Computed values

Task: estimate the LDA result for the (010) surface of InGa4P5 [Cm] (5.8 Å film) (remark: doubtful: it includes the strain energy of another functional's geometry).
Answer: γ_surf 0.97 J/m2

Q: What does PBE give for Cd1 Hg1 Te3 Zn1 [Cm]?
A: The average volume per atom is 34.1 Å3/atom.

Task: estimate the PBEsol result for a neutral vacancy on the silicon sublattice (VSi) (next to 4 Si and 4 Zr) in zirconium disilicide (ZrSi2) [Cmcm] (30-atom cell, Si-rich).
Answer: E_form 1.94 eV

Task: estimate the PBE+rVV10L result for a neutral vacancy on the nickel sublattice (VNi) in As1 Ni1 P1 [Pca2_1] (24-atom cell).
Answer: DOS near EF (about ±0.4 eV) 0.362 states/eV per atom